Simulation summary

Crystal	Symmetry	System	Method	Remark	Result
NiCl2(10-14)	-	ligand transfer Cl* + Zn(CH3)2 → CH3* + ZnCl(CH3), which hands CH3 to a top Ni atom (originally bonded to 5 Cl), 1.44 nm² cell	r2SCAN+rVV10	its electronic state is in doubt; the product has a lower form	length of the C–Ni bond formed in the reaction, in the product geometry 1.96 Å
(V_O + Cl) complex near the SiO2/Si0.75Ge0.25(001) interface with Si0.75Ge0.25 coherently strained to Si	-	0.3 Å into the Si0.75Ge0.25 from interface 1	HSE	one site in one model; one charge is only metastable; this method missed its lab check	Et − Ev (+1/0), Si0.75Ge0.25 0.94 eV
Si0.5Ge0.5(100)-(2×1), with one H on each dimer atom, then modified (added HF: 2.4 per nm²)	-	recoil ejection of SiH2 from the surface, kick along the outward normal to the group SiH2 as a whole, which has 2 Si-Ge bonds to the surface and whose Si lies 2.95 Å below the highest atom, 1.22 nm² cell at 0 K	r²SCAN	on a coarse k-mesh that may miss the band edges	calculated slab band gap before the recoil 1.86 eV
amorphous InGaZnO_x (In/Ga/Zn molar ratio 1/1/4)	-	O atom (bonded to 1 In and 3 Zn; 3.39 Å from the defect) at an O vacancy with one H 3.4 Å away (charge -1; as H on metal; the missing O was bonded to 1 Ga and 2 Zn; the metals nearest to the vacant site are Zn at 1.6 Å, Zn at 1.7 Å, Zn at 2.1 Å, Zn at 2.2 Å and Zn at 3.3 Å)	r²SCAN	such values missed their lab check; a learned potential made the glass; it may ionize in a larger cell; metals trap two of the electrons, and in HSE06 such forms are almost never as stable as charge +1; includes a lasting rearrangement of the glass	electric quadrupole coupling constant C_Q of the O-17 nucleus -3.17 MHz; quadrupolar asymmetry parameter ηQ 0.77
corundum (alumina)	-	substitutional Ni on the Al site, charge -1, spin 1, about C3 symmetry, nucleus: Al with 6 O at 1.89 to 1.94 Å, 2.62 Å from the atom with the most spin	DD-PBE0 on HSE06 geometries	-	²⁷Al quadrupolar coupling constant 1.36 MHz; Voronoi spin population of the atom -0.002 electrons
bixbyite In2O3	Ia-3	Zn on In's site, on the In site with 6 O neighbours at a mean 2.19 Å, net spin 1 μB at charge 0 and 0 μB at charge -1, in a metastable form at charge 0	r²SCAN	the same atoms are lower as another defect; such energies were too low in their lab check	vertical luminescence energy for conduction-band electron capture, initial defect charge 0 0.64 eV
Co interstitial in a-WO3	-	charge +3, mean over cells	r²SCAN	a learned potential made the glass; a saddle is unconfirmed	Bader atomic charge of Co at the TS of the hop 1.67 e; total spin moment at the transition state (TS) of the hop 4 Bohr magnetons; nearest-neighbor distance of Co at the transition state of migration 1.76 Å; host strain energy at the saddle point of the hop 5.28 eV
gas-phase ligand exchange Co(Me-amd)2 + Al(CH3)3 → Co(Me-amd)(CH3) + Al(Me-amd)(CH3)2	-	Me-amd: N,N'-dimethylacetamidinate	transition-state theory with Eckart tunneling on PBE0-D3(BJ)//ωB97X-D3(BJ)	not checked against measurements; in ωB97M-V at 300 °C it's limited by collisions, so only an upper bound; overstated, as the saddle lies below the reactants	decadic logarithm of the reaction rate constant in cm³ per molecule per second at 100 °C in the high-pressure limit -9.5; decadic logarithm of the reaction rate constant in cm³ per molecule per second at 200 °C in the high-pressure limit -9.5; decadic logarithm of the reaction rate constant in cm³ per molecule per second at 300 °C in the high-pressure limit -9.6; decadic logarithm of the reaction rate constant in cm³ per molecule per second at 400 °C in the high-pressure limit -10.2
clean InP(110) surface	-	etch step XeF2(g) → 2 F (each on 1 In) + Xe (near the surface, with no covalent bond to it) (XeF2 breaking its Xe-F bond), 1.47 nm² cell	r2SCAN+rVV10	not checked against measurements	activation barrier relative to the adsorbed state 0.08 eV; energy of the transition state relative to the isolated reactants -0.62 eV; reverse barrier 3.19 eV
perfect crystal of hcp Ru	-	pulled normal to (11-22) at 0 K with the lateral lattice held and no shear, in its smallest cell, which allows no slip, tension positive	r²SCAN	-	σnn(ε = 18%) 48.2 GPa; σnn(ε = 19.5%) 48.4 GPa; σnn(ε = 20.25%) 48.3 GPa; σnn(ε = 21%) 48.1 GPa; σnn(ε = 24%) 46.9 GPa; σnn(ε = 27%) 45.2 GPa
a-Ga-Zn-O (cation ratio Ga:Zn = 5:1)	-	O atom (neighbours Ga at 1.83 Å (which has 4 O), Zn at 1.91 Å (4 O), Ga at 1.91 Å (5 O)), defect-free, quenched sample 3, 1 eV broadening, energy scale calibrated to ZnO's measured peak	r2SCAN with half a core hole	such values missed their lab check; a learned potential made the glass	O K-edge absorption threshold (taken at a cross-section of 0.25 Mb) 532.36 eV; O K-edge XAS centroid (528–548 eV) 539.24 eV; photon energy of the 1st of 4 absorption maxima at the oxygen K edge 535.5 eV; O K-edge absorption peak energy (2nd of 4 peaks) 538.6 eV; E_peak (O K-edge absorption, peak 3 of 4) 541.5 eV; location of the 4th of 4 maxima in the O K-edge absorption cross-section 543.9 eV
Al(CH3CH(CH2)CH3)2(EtCp)_ads → Al(CH3CH(CH2)CH3)(EtCp)_ads + CH3CH(CH2)CH3_ads on the Al/Ru-terminated RuAl (110) surface	-	-	harmonic transition-state theory on RPBE//rev-vdW-DF2	-	reactive sticking coefficient at 300 °C (log10) -4.9
hydroxyl-covered hexagonal La2O3(0001) bearing 10.0 OH groups per square nanometer	-	surface O atom (bonded to H and 3 La; donating an H bond to F; 0.2 Å below the adsorbate-free surface's top heavy atom) beside reacted ClF3 (split into ClF2 (on La) and F (on La)), coverage 0.83 per nm²	HSE06 ΔSCF on r2SCAN+rVV10 geometries	its lab check passed, but had no case like this; one of several forms of this termination; the surface is metastable, as it has a lower form; the substrate's O line converged slowly; other products may be lower; a little less sure, as it converged slowly	oxygen 1s core-electron binding energy shift (ΔCEBE) from the same level in the substrate 1.77 eV
amorphous In-Ga-Zn oxide (In:Ga:Zn = 1:4:1)	-	In atom (bonded to 5 O; to 6 O without the defect; 2.35 Å from the defect) at an O vacancy (charge +2; the missing O was bonded to 1 In, 2 Ga and 1 Zn; nearest metals Ga at 1.9 Å, Zn at 2.2 Å, In at 2.3 Å, Ga at 2.4 Å and Ga at 3.5 Å)	LAK on r2SCAN geometries	such values missed their lab check, which had only other elements; a learned potential made the glass; includes a lasting rearrangement of the glass	quadrupole coupling constant C_Q of ¹¹⁵In 91 MHz
barium stannate (BaSnO3)	#221	cubic perovskite structure, in tension along [111], other stresses relaxed	GGA-PBEsol	past the first instability in r2SCAN	σ_true at 12.5% tensile strain 22.5 GPa; σ_true at 15% tensile strain 25.6 GPa; σ_true at 17.5% tensile strain 28.2 GPa; σ_true at 20% tensile strain 30.3 GPa; σ_true at 22.5% tensile strain 31.6 GPa; σ_true at 25% tensile strain 32.7 GPa
reaction Al(CH3)2Cl* → Al(CH3)2* + Cl* on Al-terminated γ-TiAl(110) precovered with 3.7 CH3CH(CH3)O per nm²	-	1.37 nm² cell	harmonic transition-state theory on optB88-vdW//rev-vdW-DF2	the same calculation in rev-vdW-DF2 missed its lab check on clean surfaces' barriers; the layer rearranges into a higher form than its reference, and a lower one may exist; the search may have missed a lower arrangement of the layer; any barrier to entering the layer is left out; no saddle, as the path falls straight to the products; may be too fast, as any rise to the separated fragments isn't counted	decadic logarithm of the reactive sticking coefficient at 300 °C in the absence of blocking by the layer -4.2
rhombohedral yttrium oxyfluoride	#166	Cr interstitial defect, in the growth that favours it most, with chemical potentials relative to the elements of 0 eV for Cr	r2SCAN with HSE06 band edges	a lower state may be missing; not checked against measurements	defect formation energy at the valence band maximum (q = +2) -3.62 eV; defect formation energy at the valence band maximum (q = +1) 0.72 eV; defect formation energy at the valence band maximum (q = 0) 6.30 eV; defect formation energy at the valence band maximum (q = -1) 12.46 eV; defect formation energy at the valence band maximum (q = -2) 18.73 eV; defect formation energy E^f for a mid-gap Fermi level 3.02 eV
β-gallium oxide	#12	substitutional Re on the Ga site, charge +4, on the Ga site with 4 O at 1.84 to 1.87 Å, atom: O with 1 Re at 1.74 Å, 1.7 Å from the defect	PBEsol ΔSCF on r2SCAN geometries	such values missed their lab check; less sure, as charge may have moved towards the hole	O 1s XPS chemical shift vs. the equivalent site in the defect-free crystal 2.58 eV; O 1s binding energy minus its site-averaged value in the defect-free lattice 2.69 eV
substitutional C on an O site with added H near the amorphous Al2O3/amorphous InGaZnO4 interface	-	6.9 Å into the amorphous InGaZnO4 from interface 1	HISS	one site in one model; one charge is only metastable; the glass itself may hold the carrier; the passivant doesn't stay bonded at the defect; includes a wider rearrangement of the stack; an unsure charge correction; its depth differs with its charge; the same calculation in HSE06 missed its lab check	thermodynamic transition level ε(+7/+5) relative to the valence band maximum of amorphous InGaZnO4 3.92 eV
Hf0.25Zr0.75O2:Y (Pca2₁, 6.25% cation-site substitution, 1.56% of O sites vacant for charge balance)	-	stress-free, one quasi-random Zr23Hf7Y2O63 cell	r2SCAN+rVV10	-	Bader charge of Y (average) 2.24 e; Bader charge of Zr (average) 2.69 e; Bader charge of Hf (average) 2.72 e; Bader charge of O (average) -1.35 e
m-zirconia	-	complex formed by substitutional C on the O site and substitutional La on the Zr site, in its lowest form at each charge	HSE	not checked against measurements	change in defect formation energy at -1.5% volumetric strain under hydrostatic deformation, charge state -1, Fermi level at the VBM 316 meV; change in defect formation energy at +1.5% volumetric strain under hydrostatic deformation, charge state -1, Fermi level at the VBM -330 meV; strain-induced shift in formation energy under +2% in-plane biaxial strain on (001), q = -1, EF = E_VBM -562 meV; formation energy relative to the unstrained crystal at -1% strain under [100] uniaxial stress, charge -1, Fermi energy at the valence band edge 64 meV; formation energy relative to the unstrained crystal at +1% strain under [100] uniaxial stress, charge -1, Fermi energy at the valence band edge -73 meV
h-BN	P63/mmc	Be on B's site next to O on N's site, at the measured lattice, charge 0, atom: B with 2 N at 1.42 to 1.43 Å and 1 O at 1.44 Å, 1.4 Å from the defect	r²SCAN	-	B Bader charge q (ground state) 2.25 e; defect-induced change in the Bader charge on boron 0.03 e
Ag(001)/P4mm-PbZr0.5Ti0.5O3(001)/Ag(001) junction in short circuit	-	16 cation planes thick, ending in (Zr,Ti)O2 below and PbO above, ordered alloy, fcc Ag strained to fit the film, single domain, polarized away from the top interface, planes counted from the interface that the polarization points away from	r2SCAN+rVV10	not checked against measurements; an interface reacted	DOS(EF) of cation plane 1 0.046 per eV per cation; DOS(EF) of cation plane 2 0.014 per eV per cation; DOS(EF) of cation plane 3 0.0013 per eV per cation; DOS(EF) of cation plane 4 0.00054 per eV per cation; DOS(EF) of cation plane 5 4.9e-05 per eV per cation; DOS(EF) of cation plane 6 2.3e-05 per eV per cation
gaseous SiH2ISiF2I	-	-	ωB97X-D3(BJ)	-	net dipole moment 1.44 D
Hf0.5Zr0.5O2:Zn (Pca2₁, 3.12% cation-site substitution, 1.56% of O sites vacant for charge balance)	-	clamped to the polar phase's (111) plane at -2% biaxial strain, in its own lowest orientation, one quasi-random Zr16Hf15ZnO63 cell	r²SCAN	not checked against measurements	calculated band-gap energy (counting any defect levels) 4.04 eV
V_O–H complex near the a-Al2O3/bixbyite In2O3(001) interface	-	5.2 Å into the amorphous Al2O3 from interface 1	HSE	one site in one model; the defect moves or rebonds away from this site; a lower structure may be missing; the passivant doesn't stay bonded at the defect; includes a wider rearrangement of the stack; not checked against measurements	defect passivation energy for atom exchange with H2 molecules at a mid-gap Fermi level in bixbyite-type In2O3 (negative when exothermic) -2.15 eV
outward migration of hydrogen at the Ir(211) stepped surface	-	the most weakly bound atom of an adsorbed layer of 15.1 H atoms/nm² (11 per cell), with the others left on the surface, from its most stable site up to 2.15 Å deep to that on the surface	r2SCAN+rVV10 on rescaled rev-vdW-DF2 geometries	not checked against measurements; a lower route may have been missed	ZPE-uncorrected overall barrier 0.00 eV
Al8SbAs7	F-43m	Mo on Al's site, an ordered alloy, on the 16e site with 3 As + 1 Sb neighbours at a mean 2.49 Å	r2SCAN with HSE06 band edges	less sure for a partly filled d or f shell	E(+1/0) - E_VBM 1.13 eV; E_CBM - E(+1/0) 0.53 eV
polar orthorhombic (Pca21) Hf0.75Zr0.25O2 with Ti on 3.12% of the cation sites	-	stress-free, one quasi-random Hf23Zr8TiO64 cell, single domain, axis 1 the long one and 3 along the polarization as counted from fluorite	DFT-LDA	not checked against measurements	second-order elastic constant C11 417 GPa; second-order elastic constant C22 411 GPa; second-order elastic constant C33 393 GPa; second-order elastic constant C23 137 GPa; second-order elastic constant C13 129 GPa; second-order elastic constant C12 167 GPa
Ge(110), with one H on each top Ge atom	-	etch step (*Ge)(*GeH)GeF2 + HF(g) + HF(g) → (*Ge)GeF3 + *GeH2 + HF(g) (HF breaking the Ge-Ge chain bond, with a second HF as the proton's relay; once the site has reacted with 1 HF), 1.36 nm² cell	RPBE//r2SCAN+rVV10	not checked against measurements	E_coads (both molecules before reaction, negative when bound) -0.41 eV; ΣE(isolated products) − ΣE(isolated reactants) 0.84 eV; reaction energy ΔE at the most favourable site found (isolated reactants to isolated products) 0.63 eV; energy of the adsorbed products relative to the separated reactants 0.65 eV
zircon (ZrSiO4)	-	complex formed by substitutional Al on the Si site and an O-site vacancy, charge +2, spin 1/2, about C1 symmetry, nucleus: Zr with 8 O at 2.10 to 2.28 Å, 2.24 Å from the atom with the most spin	DD-PBE0 on HSE06 geometries	the isotropic part is numerically unsure by about 3 MHz; the isotropic part lacks core polarization	a_iso(⁹¹Zr) 8.99 MHz
Ga-site vacancy close to the interface of SiO2 on the polar Al0.25Ga0.75N faces	-	5.8 Å into the Al0.25Ga0.75N from interface 1, the metal face, (0001), of Al0.25Ga0.75N against SiO2, at a site bonded to 4 N	HISS	one site in one model; the defect moves or rebonds away from this site; includes a wider rearrangement of the stack; not converged with the cell's size; an unsure charge correction; a broken-symmetry spin state; the same calculation in HSE06 missed its lab check	effective U for charge state +2 -1.25 eV